Simulation summary

Q: What does r²SCAN+rVV10 give for wurtzite Al0.83Sc0.17N with Ga on 50% of the cation sites (stress-free, one quasi-random Ga24Al16Sc8N48 cell, single domain) (remark: this method missed its lab check)?
A: The piezo coefficient d33 is 6.8 pm/V, the piezo coefficient d31 is -2.9 pm/V, the piezo coefficient d15 is -3.3 pm/V and the d33,f piezo coefficient of a clamped thin film (c-axis direction) is 4.59 pm/V.

Task: estimate the scalar-relativistic CCSD(T) result for an isolated pair of neutral Xe and Ta atoms (lowest electronic state found, classical scattering by the repulsive part of the potential, by centre-of-mass energy) (remark: not checked against measurements).
Answer: elastic momentum-transfer cross section Qm at 100 eV 6.03 Å², elastic momentum-transfer cross section Qm at 300 eV 3.80 Å² and elastic momentum-transfer cross section Qm at 1000 eV 2.14 Å²

Q: What does scalar-relativistic r²SCAN give for an isolated pair of neutral N and Re atoms (lowest electronic state found, relative to the separate atoms) (remark: not checked against measurements; lacks spin-orbit coupling, which matters here)?
A: The two-body interaction energy at 0.8 Å separation is 134.3 eV, the two-body interaction energy at 0.9 Å separation is 74.37 eV, the two-body interaction energy at 1 Å separation is 40.09 eV, the two-body interaction energy at 1.1 Å separation is 20.06 eV, the two-body interaction energy at 1.2 Å separation is 8.197 eV and the two-body interaction energy at 1.3 Å separation is 1.097 eV.

Q: What does r²SCAN with a full core hole give for an O atom (neighbours Zn at 1.90 Å (which has 5 O), Zn at 1.92 Å (4 O), In at 2.06 Å (5 O)) in amorphous In-Ga-Zn oxide (In:Ga:Zn = 2:1:2) (defect-free, quenched sample 4, 1 eV broadening, energy scale calibrated to ZnO's measured peak) (remark: such values missed their lab check; a learned potential made the glass)?
A: The O K-edge absorption onset at a cross section of 0.25 Mb is 531.48 eV, the center of gravity of the O K-edge absorption from 528 to 548 eV is 538.28 eV, the oxygen K-edge absorption peak energy (1st of 3 peaks) is 534.2 eV, the O K-edge NEXAFS peak energy (2nd peak out of 3) is 537.1 eV and the energy of the 3rd of 3 absorption maxima at the oxygen K edge is 542.2 eV.

Q: What does r²SCAN give for Pd on Zr's site in ZrO2 (Pca21)?
A: The distance between Pd and its nearest neighbor O in the +1 charge state is 1.98 Å, the Pd displacement from the ideal lattice site, charge state +1 is 0.36 Å, the distance between Pd and its nearest neighbor O in the -3 charge state is 2.11 Å, the Pd displacement from the ideal lattice site, charge state -3 is 0.46 Å, the distance between Pd and its nearest neighbor O in the -4 charge state is 2.06 Å and the Pd displacement from the ideal lattice site, charge state -4 is 1.18 Å.

Q: What does scalar-relativistic LDA give for the Ne–K pair (neutral atoms, isolated) (lowest electronic state found, relative to the separate atoms) (remark: not checked against measurements)?
A: The two-body interaction energy at 0.125 Å separation is 9658.1 eV, the two-body interaction energy at 0.15 Å separation is 7092.4 eV, the two-body interaction energy at 0.2 Å separation is 4136.4 eV, the two-body interaction energy at 0.25 Å separation is 2593.1 eV, the two-body interaction energy at 0.3 Å separation is 1731.3 eV and the two-body interaction energy at 0.35 Å separation is 1223.2 eV.

Task: estimate the rev-vdW-DF2 result for an adlayer of CHC on Ir(211) (1.09 nm² cell).
Answer: E_f per adsorbate at 8.2 nm⁻² (average, referenced to CH4(g) and H2(g)) 2.58 eV and E_f per adsorbate at 9.1 nm⁻² (average, referenced to CH4(g) and H2(g)) 2.73 eV

Task: estimate the r²SCAN result for interstitial Cl in amorphous InGaZnO4 (charge -1, as a chloride ion, with Cl bonded to In at 2.57 Å, In at 2.81 Å, In at 2.93 Å) (remark: a learned potential made the glass).
Answer: highest harmonic vibrational frequency of the defect atoms (host fixed) 235 cm⁻¹ and AIM charge q(Cl) of that atom -0.65 e

Q: What does BEEF-vdW on rev-vdW-DF2 geometries give for an ordered monolayer of the phosphonic acid C4H11O3P (R-PO(OH)2 → RPO3H* + H*, R = butyl, H* on a surface anion) on bare (0001) surface of α-Al2O3 (3.41 molecules per nm², 2 per cell) (remark: not checked against measurements; protons moved, so the layer isn't quite the equation's product; includes a rearrangement of the surface)?
A: The per-molecule reaction energy ΔEr (from the uncoated surface and gaseous reactant, ΔEr < 0 favorable) is -3.32 eV.

Q: What does rev-vdW-DF2 give for the bond scission of adsorbed SiH2F2 that gives SiHF2* and H* on molybdenum (321) (remark: it probably has a faster way to split)?
A: The Si–H distance in the transition state, breaking bond is 1.86 Å, the rigid-slab imaginary frequency at the first-order saddle point, given as a positive number is 175 cm⁻¹, the net atomic Bader charges summed over the adsorbate in the transition state is -0.75 e and the zero-point vibrational energy correction to the forward reaction barrier is -0.04 eV.

Q: What does harmonic transition-state theory on RPBE//rev-vdW-DF2 give for bond scission in adsorbed Si3H8 yielding SiH3SiHSiH3* + H* on the Ni/Si termination of NiSi(010) (Miller indices for b < a < c) (remark: an adsorbate has partly split; further bonds break past the saddle)?
A: The log10 of the forward rate constant in s⁻¹ at 200 °C is 11.8, the log10 of the forward rate constant in s⁻¹ at 300 °C is 12.0 and the log10 of the forward rate constant in s⁻¹ at 400 °C is 12.2.

Q: What does r²SCAN+rVV10//rev-vdW-DF2 give for SiH4 on Cl-precovered Rh(111) (7.0 Cl/nm²) (1.01 nm² cell) (remark: the same calculation in rev-vdW-DF2 missed its lab check on clean surfaces; an adsorbed state may be short-lived; it may split as it lands; the slab's lower magnetic state isn't used)?
A: The chemisorption or physisorption energy (negative if bound) is -1.36 eV.